Simulation summary

We ran SevenNet-l3i5 (machine-learned potential) on Sc5Hf3O8 (space group No. 166) and found that its G_VRH is 46.70 GPa, its Hill Young's modulus EH is 127.9 GPa, its elastic stiffness constant C11 is 224.9 GPa, its elastic stiffness constant C12 is 128.0 GPa, its elastic stiffness constant C13 is 144.0 GPa and its elastic stiffness constant C33 is 194.3 GPa.
When InAl3N2P2 (space group No. 156) is calculated with PET-MAD-S 1.6 (machine-learned potential), the G_VRH is 56.44 GPa, the Hill Young's modulus EH is 144.3 GPa, the elastic stiffness constant C11 is 174.5 GPa, the elastic stiffness constant C12 is 66.61 GPa, the elastic stiffness constant C13 is 67.49 GPa and the elastic stiffness constant C33 is 233.9 GPa.
When CoNi3PbGe (space group No. 156) is calculated with MACE-MPA-0 (machine-learned potential), the G_VRH is 23.89 GPa, the Hill Young's modulus EH is 65.81 GPa, the elastic stiffness constant C11 is 205.1 GPa, the elastic stiffness constant C12 is 108.0 GPa, the elastic stiffness constant C13 is 91.31 GPa and the elastic stiffness constant C33 is 70.42 GPa.
We ran PET-OMat-S (machine-learned potential) on HgGa4As4S (space group R3m) and found that its G_VRH is 32.73 GPa, its Hill Young's modulus EH is 82.25 GPa, its elastic stiffness constant C11 is 102.3 GPa, its elastic stiffness constant C12 is 32.10 GPa, its elastic stiffness constant C13 is 29.33 GPa and its elastic stiffness constant C33 is 121.8 GPa.
When TaMo15 (space group Pm-3m) is calculated with PET-OMAD-S (machine-learned potential), the G_VRH is 91.09 GPa, the Hill Young's modulus EH is 244.1 GPa, the elastic stiffness constant C11 is 418.7 GPa, the elastic stiffness constant C12 is 171.2 GPa, the elastic stiffness constant C44 is 74.06 GPa and the Poisson's ratio (Voigt–Reuss–Hill average) is 0.340.
We ran PBEsol on pyrite-type PbO2 (space group No. 205) and found that its G_VRH is 59.63 GPa, its Hill Young's modulus EH is 158.1 GPa, its elastic stiffness constant C11 is 216.4 GPa, its elastic stiffness constant C12 is 118.2 GPa, its elastic stiffness constant C44 is 67.92 GPa and its Poisson's ratio (Voigt–Reuss–Hill average) is 0.326.
When Ge2CdS2Te (space group No. 164) is calculated with MACE-MPA-0 (machine-learned potential), the G_VRH is 27.25 GPa, the Hill Young's modulus EH is 71.34 GPa, the elastic stiffness constant C11 is 95.03 GPa, the elastic stiffness constant C12 is 43.11 GPa, the elastic stiffness constant C13 is 49.41 GPa and the elastic stiffness constant C33 is 87.04 GPa.
We ran MACE-MPA-0 (machine-learned potential) on Fe3Co2Pd (space group No. 164) and found that its G_VRH is 67.47 GPa, its Hill Young's modulus EH is 181.0 GPa, its elastic stiffness constant C11 is 317.7 GPa, its elastic stiffness constant C12 is 142.4 GPa, its elastic stiffness constant C13 is 112.2 GPa and its elastic stiffness constant C33 is 342.6 GPa.
When SrAg4 (space group No. 139) is calculated with PET-MAD-S 1.6 (machine-learned potential), the G_VRH is 14.19 GPa, the Hill Young's modulus EH is 39.25 GPa, the elastic stiffness constant C11 is 60.30 GPa, the elastic stiffness constant C12 is 46.55 GPa, the elastic stiffness constant C13 is 55.07 GPa and the elastic stiffness constant C33 is 90.92 GPa.
We ran PBEsol on HgCd5S4Te2 (space group No. 156) and found that its G_VRH is 14.64 GPa, its Hill Young's modulus EH is 40.15 GPa, its elastic stiffness constant C11 is 72.46 GPa, its elastic stiffness constant C12 is 43.92 GPa, its elastic stiffness constant C13 is 38.35 GPa and its elastic stiffness constant C33 is 82.83 GPa.
We ran r2SCAN on half-Heusler TiNiSn and found that its G_VRH is 76.28 GPa, its Hill Young's modulus EH is 193.0 GPa, its elastic stiffness constant C11 is 245.3 GPa, its elastic stiffness constant C12 is 82.76 GPa and its elastic stiffness constant C44 is 73.13 GPa. As measured, it has a shear modulus of 67.5 GPa (half-Heusler, isotropic polycrystal, printed as c44, RUS) and a Young's modulus of 171.6 GPa (half-Heusler, polycrystal, hot-pressed, RUS).
We ran PET-OMat-S (machine-learned potential) on Zr2AuZn3 (space group No. 166) and found that its G_VRH is 45.30 GPa, its Hill Young's modulus EH is 118.8 GPa, its elastic stiffness constant C11 is 155.0 GPa, its elastic stiffness constant C12 is 68.88 GPa, its elastic stiffness constant C13 is 81.35 GPa and its elastic stiffness constant C33 is 173.7 GPa.